We ran r2SCAN molecular dynamics on the recoil ejection of B from the surface of unsupported monolayer h-BN (kick 25° from the outward normal at a random open azimuth to the B atom, which has 3 B-N bonds to the surface and is outermost, 4.06 nm² cell at 0 K, one trajectory after a recoil of 21.0 eV) and found that its magnetic moment within the B's atomic spheres (at 38.08 fs) is 0.28 μB and its magnetic moment within the B's atomic spheres (at 50.62 fs) is 0.37 μB.